Calculated properties

We ran BLYP on the (10-10) face of InRuLa3 in P63/mmc (d_slab = 13.0 Å) and found that its work function Φ is 1.9 eV. We ran WC on Sc4AsS3 in I4/mmm and found that its density of states N(E) averaged over approximately E_F ± 0.2 eV is 0.482 states/eV per atom. We ran TPSS on a Fe substitutional on In (FeIn) in delafossite InAgO2 (25% Fe doping) and found that its net magnetic moment of the simulation cell (spin only) is 5 μB and its maximum atom-resolved spin moment is 4.018 μB. We ran DFT-HSE06 on HfTa2WC4 in P2/m and found that its mean atomic volume is 11 Å³/atom.